{"formula": "amorphous SiO2 with 4.1 OH per nm²", "case": "C atom (in C6H18N3Ta; bonded to 3 H and N; one of 6 alike) of the adsorbed product of the step O-H* + O-Ta(NMe2)4* → (O)2Ta(NMe2)3* + HNMe2 (earlier: Ta(NMe2)5 binds at O-H and loses NMe2 as HNMe2), coverage 0.69 per nm²", "xc": "r2SCAN ΔSCF on r2SCAN+rVV10 geometries", "remark": "not checked against measurements; one small patch, and a learned potential made the glass; the surface is metastable, as it has a lower form; the product may have lower forms", "ΔEB(C 1s) relative to C bonded to 3 H and N in the free Ta(NMe2)5 molecule [eV]": 0.24, "initial-state part of the C 1s shift (relative to C bonded to 3 H and N in gaseous Ta(NMe2)5) [eV]": 0.69, "final-state (screening) part of the C 1s shift (relative to C bonded to 3 H and N in gaseous Ta(NMe2)5) [eV]": -0.45}
{"formula": "amorphous HfO2 surface with an F coverage of 6.7 nm⁻²", "case": "ligand transfer F* + SiCl3(CH3) → Cl* + SiFCl2(CH3), which hands Cl to a top Hf atom (originally bonded to 5 F and 1 O), 1.19 nm² surface cell", "xc": "r2SCAN+rVV10", "remark": "one patch of a glass that a learned potential made; the surface is metastable, as it has a lower form", "Cl-Hf separation at the saddle point (bond formed in the reaction) [angstrom]": 2.60, "Si-F separation at the saddle point (bond formed in the reaction) [angstrom]": 1.81, "Si-Cl separation at the saddle point (bond broken in the reaction) [angstrom]": 2.36, "F-Hf separation at the saddle point (bond broken in the reaction) [angstrom]": 2.12, "ν_imag of the transition state (lower bound) [1/cm]": 43}